Computed values

α-quartz SiO2(0001) with 9.7 geminal silanols per nm², after adsorbing 1.4 HCl per nm², 1.44 nm² cell; r2SCAN+rVV10 (remark: from a provisional projection); Cl-H ICOHP (avg.), added Cl attached to 1 H: -7.38 eV; mean BO(Cl–H) by ICOBI, added Cl bonded to 1 H: 0.79